Computed values

Compound  Symmetry  Method  Remark  Result
hexagonal CsIrSe$_{2}$  No. 194  PET-MAD-S 1.6 (machine-learned potential)  without LO-TO splitting  maximum zone-center phonon frequency (no LO-TO splitting) 207 1/cm
orthorhombic BaZn$_{3}$O$_{4}$  No. 65  optB86b-vdW  doubtful: the gap is so narrow that the bands may be inverted  conduction-band effective mass 0.32 mₑ